Calculated properties

Task: estimate the DFT-r2SCAN result for Ba2Pt6SnSi [C2/m].
Answer: elastic constant (C44) 46.6 GPa, elastic constant (C55) 26.5 GPa, elastic constant (C66) 40.7 GPa, elastic constant (C15) -0.8 GPa, elastic constant (C25) -12.2 GPa and elastic constant (C35) 0.1 GPa

Task: estimate the r2SCAN+rVV10 result for C8H6Br2HgN4 [P21/c].
Answer: elastic constant (C11) 43.9 GPa, elastic constant (C12) 4.1 GPa, elastic constant (C13) 7.4 GPa, elastic constant (C22) 20.7 GPa, elastic constant (C23) 13.1 GPa and elastic constant (C33) 16.6 GPa

Task: estimate the DFT-r2SCAN result for BaLaCu2Si2 [P-3m1].
Answer: elastic constant (C11) 118 GPa, elastic constant (C12) 46.8 GPa, elastic constant (C13) 39.5 GPa, elastic constant (C33) 113 GPa, elastic constant (C44) 33.7 GPa and elastic constant (C14) 1.6 GPa

Q: What does DFT-r2SCAN give for La4YIn [P21/m]?
A: The elastic constant (C46) is 4.6 GPa.

Task: estimate the DFT-r2SCAN result for BaMoFeP2 [I-4m2].
Answer: elastic constant (C11) 133 GPa, elastic constant (C12) 71.3 GPa, elastic constant (C13) 58.6 GPa, elastic constant (C33) 119 GPa, elastic constant (C44) 38.0 GPa and elastic constant (C66) 78.9 GPa

Task: estimate the DFT-r2SCAN result for CoNi2 [Pnma].
Answer: elastic constant (C11) 396 GPa, elastic constant (C12) 187 GPa, elastic constant (C13) 89.2 GPa, elastic constant (C22) 286 GPa, elastic constant (C23) 191 GPa and elastic constant (C33) 387 GPa

Q: What does DFT-r2SCAN give for La3Zn2Ga [P4/mmm]?
A: The elastic constant (C11) is 71.0 GPa, the elastic constant (C12) is 37.7 GPa, the elastic constant (C13) is 39.5 GPa, the elastic constant (C33) is 73.6 GPa, the elastic constant (C44) is 32.7 GPa and the elastic constant (C66) is 36.3 GPa.

Task: estimate the DFT-r2SCAN result for LaCoBN [P4/nmm].
Answer: elastic constant (C11) 259 GPa, elastic constant (C12) 139 GPa, elastic constant (C13) 119 GPa, elastic constant (C33) 277 GPa, elastic constant (C44) 71.0 GPa and elastic constant (C66) 121 GPa

Q: What does DFT-r2SCAN give for TlCu(SeO4)(OH) [P21/m]?
A: The elastic constant (C46) is 0.9 GPa.

Task: estimate the r2SCAN+U result for BaVMo2O8 [P-3m1].
Answer: elastic constant (C11) 108 GPa, elastic constant (C12) 62.5 GPa, elastic constant (C13) 39.5 GPa, elastic constant (C33) 79.3 GPa, elastic constant (C44) 25.8 GPa and elastic constant (C14) 7.7 GPa

Q: What does r2SCAN+rVV10 give for C5H6N4O [P21]?
A: The elastic constant (C44) is 13.5 GPa, the elastic constant (C55) is 7.1 GPa, the elastic constant (C66) is 6.8 GPa, the elastic constant (C15) is 0.9 GPa, the elastic constant (C25) is 1.6 GPa and the elastic constant (C35) is 0.1 GPa.

Task: estimate the r2SCAN+rVV10 result for CsBi5S8 [C2/m].
Answer: elastic constant (C44) 14.6 GPa, elastic constant (C55) 18.4 GPa, elastic constant (C66) 16.2 GPa, elastic constant (C15) 2.2 GPa, elastic constant (C25) 5.4 GPa and elastic constant (C35) 12.9 GPa

Q: What does DFT-r2SCAN give for VCrB3 [Cmcm]?
A: The elastic constant (C11) is 480 GPa, the elastic constant (C12) is 103 GPa, the elastic constant (C13) is 107 GPa, the elastic constant (C22) is 640 GPa, the elastic constant (C23) is 85.4 GPa and the elastic constant (C33) is 634 GPa.

Q: What does DFT-r2SCAN give for CaCuAgSi2 [I-4m2]?
A: The elastic constant (C11) is 161 GPa, the elastic constant (C12) is 38.4 GPa, the elastic constant (C13) is 65.0 GPa, the elastic constant (C33) is 176 GPa, the elastic constant (C44) is 55.3 GPa and the elastic constant (C66) is 38.8 GPa.

Q: What does DFT-r2SCAN give for BaAgIn2Ge [I4mm]?
A: The elastic constant (C11) is 73.4 GPa, the elastic constant (C12) is 39.8 GPa, the elastic constant (C13) is 34.5 GPa, the elastic constant (C33) is 90.5 GPa, the elastic constant (C44) is 32.9 GPa and the elastic constant (C66) is 29.1 GPa.

Task: estimate the DFT-r2SCAN result for rhombohedral perovskite BiAlO3.
Answer: elastic constant (C11) 311 GPa, elastic constant (C12) 111 GPa, elastic constant (C13) 35.7 GPa, elastic constant (C33) 240 GPa, elastic constant (C44) 54.8 GPa and elastic constant (C14) 40.4 GPa

Q: What does DFT-r2SCAN give for RhTa3S6 [P6322]?
A: The elastic constant (C11) is 239 GPa, the elastic constant (C12) is 72.4 GPa, the elastic constant (C13) is 52.9 GPa, the elastic constant (C33) is 171 GPa and the elastic constant (C44) is 70.8 GPa.

Task: estimate the r2SCAN+rVV10 result for ZrV2Te6 [C2/m].
Answer: elastic constant (C44) 19.0 GPa, elastic constant (C55) 13.5 GPa, elastic constant (C66) 20.6 GPa, elastic constant (C15) -0.1 GPa, elastic constant (C25) 4.4 GPa and elastic constant (C35) 8.6 GPa

Q: What does DFT-r2SCAN give for Fe2ZnC [R3m]?
A: The elastic constant (C11) is 311 GPa, the elastic constant (C12) is 93.1 GPa, the elastic constant (C13) is 109 GPa, the elastic constant (C33) is 297 GPa, the elastic constant (C44) is 91.3 GPa and the elastic constant (C14) is -5.4 GPa.

Q: What does DFT-r2SCAN give for LuNbO4 [P2/c]?
A: The elastic constant (C11) is 349 GPa, the elastic constant (C12) is 97.8 GPa, the elastic constant (C13) is 128 GPa, the elastic constant (C22) is 207 GPa, the elastic constant (C23) is 116 GPa and the elastic constant (C33) is 315 GPa.

Q: What does r2SCAN+U give for MgFeGe2O6 [C2/c]?
A: The elastic constant (C46) is 13.6 GPa.

Q: What does DFT-r2SCAN give for Pd3Ag2Au3 [Immm]?
A: The elastic constant (C11) is 185 GPa, the elastic constant (C12) is 137 GPa, the elastic constant (C13) is 136 GPa, the elastic constant (C22) is 187 GPa, the elastic constant (C23) is 126 GPa and the elastic constant (C33) is 188 GPa.

Task: estimate the DFT-r2SCAN result for La3Rh [Pnma].
Answer: elastic constant (C44) 9.7 GPa, elastic constant (C55) 14.9 GPa and elastic constant (C66) 15.5 GPa

Q: What does DFT-r2SCAN give for Ti2ZnAl3 [Cmmm]?
A: The elastic constant (C11) is 210 GPa, the elastic constant (C12) is 66.0 GPa, the elastic constant (C13) is 76.6 GPa, the elastic constant (C22) is 227 GPa, the elastic constant (C23) is 70.6 GPa and the elastic constant (C33) is 192 GPa.

Q: What does DFT-r2SCAN give for Li2CdSiO4 [Pnma]?
A: The elastic constant (C44) is 48.9 GPa, the elastic constant (C55) is 37.6 GPa and the elastic constant (C66) is 47.3 GPa.

Task: estimate the DFT-r2SCAN result for La2PdAgZn4 [Amm2].
Answer: elastic constant (C44) 11.0 GPa, elastic constant (C55) 27.4 GPa and elastic constant (C66) 40.9 GPa

Q: What does DFT-r2SCAN give for Hf2Zr2C3 [C2/m]?
A: The elastic constant (C46) is 3.3 GPa.

Task: estimate the r2SCAN+U result for MnAl2WO8 [Cmmm].
Answer: elastic constant (C11) 650 GPa, elastic constant (C12) 31.2 GPa, elastic constant (C13) 103 GPa, elastic constant (C22) 341 GPa, elastic constant (C23) 162 GPa and elastic constant (C33) 516 GPa

Q: What does DFT-r2SCAN give for Sr2Cu2HfSe5 [C2/m]?
A: The elastic constant (C44) is 23.8 GPa, the elastic constant (C55) is 24.9 GPa, the elastic constant (C66) is 37.1 GPa, the elastic constant (C15) is 1.0 GPa, the elastic constant (C25) is 1.6 GPa and the elastic constant (C35) is -0.4 GPa.

Task: estimate the r2SCAN+rVV10 result for C6H6CuN2O4 [C2/c].
Answer: elastic constant (C46) 6.2 GPa

Q: What does DFT-r2SCAN give for Cs2ZrW3O12 [C2]?
A: The elastic constant (C44) is 71.7 GPa, the elastic constant (C55) is 70.7 GPa, the elastic constant (C66) is 41.1 GPa, the elastic constant (C15) is -17.5 GPa, the elastic constant (C25) is 15.6 GPa and the elastic constant (C35) is 0.9 GPa.

Task: estimate the DFT-r2SCAN result for PrPd2Al [Pnma].
Answer: elastic constant (C44) 36.2 GPa, elastic constant (C55) 45.2 GPa and elastic constant (C66) 32.1 GPa